{"compound": "SrNa6F8", "space_group": "R-3, no. 148", "system": "keeping the SrAg6F8 lattice", "method": "DFT (r2SCAN)", "lowest ω_opt(Γ) (< 0 if imaginary) [1/cm]": 68.98, "orientationally averaged electronic relative permittivity εr,∞": 1.819, "direction-averaged n(0)": 1.349, "birefringence n∥ − n⊥ relative to the optic axis": 0.010}
{"compound": "SrVO2", "space_group": "R-3m, no. 166", "method": "DFT (PBEsol)", "remark": "not the ground state", "lowest ω_opt(Γ) (< 0 if imaginary) [1/cm]": 164.3}
{"compound": "YSbO4", "space_group": "I41/amd, no. 141", "method": "DFT (PBEsol)", "electron effective mass [mₑ]": 0.39}
{"compound": "Zr2CuB2", "space_group": "Cmmm, no. 65", "method": "PET-OMAD-S (machine-learned potential)", "lowest ω_opt(Γ) (< 0 if imaginary) [1/cm]": 129.4}
{"compound": "anatase-type TaNO", "system": "-1.5% equibiaxial strain in (001)", "method": "DFT (r2SCAN)", "perpendicular strain ε⊥ along the (001) normal [%]": 2.208}
{"compound": "NbPt2", "space_group": "Immm, no. 71", "system": "ε_[010] = +3%, uniaxial", "method": "hybrid DFT (HSE06)", "remark": "without LO-TO splitting", "highest-frequency Γ mode without LO–TO splitting [1/cm]": 190}
{"compound": "HfTiZn", "space_group": "P4/nmm, no. 129", "method": "hybrid DFT (HSE06)", "remark": "doubtful: it relaxed to a cell whose proportions differ from the given one's by over 8%; without LO-TO splitting", "highest-frequency Γ mode without LO–TO splitting [1/cm]": 295}
{"compound": "Ti6PtTe2", "space_group": "P-62m", "method": "WC", "electronic density of states near the Fermi level (within about 0.2 eV) [states/eV per atom]": 0.735}
{"compound": "LuTaS4", "space_group": "C2/c", "system": "+1% uniaxial strain along [001]", "method": "hybrid DFT (HSE06)", "remark": "without LO-TO splitting", "highest-frequency Γ mode without LO–TO splitting [1/cm]": 442}
{"compound": "PtAlSn", "space_group": "F-43m, no. 216", "method": "DFT (r2SCAN)", "remark": "doubtful", "electronic density of states near the Fermi level (within about 0.4 eV) [states/eV per atom]": 0.356}
{"compound": "HfAuIn", "space_group": "F-43m, no. 216", "method": "DFT (r2SCAN)", "electron effective mass [mₑ]": 0.36}
{"compound": "Ta2V3", "space_group": "Fmmm", "system": "at 12 GPa", "method": "DFT (r2SCAN)", "electronic density of states near the Fermi level (within about 0.2 eV) [states/eV per atom]": 1.217}